Computed values

[DFT-LDA] a bilayer of SnSSe (S-Sn-Se from the bottom) on GaSe midway between AbbA BaC and AbbA CbA stacking, sites lettered from the bottom, anions in capitals, strained to a common lattice (remark: not checked against measurements): stacking energy relative to AbbA BaC = 15.03 meV per unit cell, interlayer gap Δz between the interfacial atomic planes = 3.046 Å, change in electrostatic potential from the bottom vacuum to the top vacuum = 154.8 mV
[harmonic transition-state theory on r2SCAN+rVV10//rev-vdW-DF2] the reaction Ru(C2H5)Cp(CO)2* → Ru(CH3CH)Cp(CO)2* + H* on Ru(0001) precovered with 7.5 CO per nm², 1.59 nm² cell (remark: the same calculation in rev-vdW-DF2 missed its lab check on clean surfaces' barriers; may be too fast, as any rise to the separated fragments isn't counted): decadic logarithm of the forward rate coefficient in s⁻¹ at 200 °C = 10.5, decadic logarithm of the forward rate coefficient in s⁻¹ at 300 °C = 10.9, decadic logarithm of the forward rate coefficient in s⁻¹ at 400 °C = 11.2, log₁₀ of the reaction probability per gas-surface collision at 300 °C, without blocking by the layer = 0.0
[r2SCAN+rVV10 on rev-vdW-DF2 geometries] bare Co(0001), ordered monolayer of the phosphonic acid C18H39O3P (R-PO(OH)2 → RPO3H* + ½ H2, R = octadecyl), 4.76 molecules per nm², 1 per cell (remark: this kind of calculation missed its lab check; such changes were mostly too negative): work function change upon coating = -1.66 eV
[harmonic transition-state theory on optB88-vdW//rev-vdW-DF2] the reaction CoCp2* → Co(cyclo[CCHCHCHCH])(Cp)* + H* on Co/Si-terminated CoSi(100) precovered with 3.8 I per nm², 1.56 nm² cell (remark: the same calculation in rev-vdW-DF2 missed its lab check on clean surfaces' barriers; the search may have missed a lower arrangement of the layer; may be too fast, as any rise to the separated fragments isn't counted): decadic logarithm of the forward rate coefficient in s⁻¹ at 200 °C = 10.1, decadic logarithm of the forward rate coefficient in s⁻¹ at 300 °C = 10.6, decadic logarithm of the forward rate coefficient in s⁻¹ at 400 °C = 10.9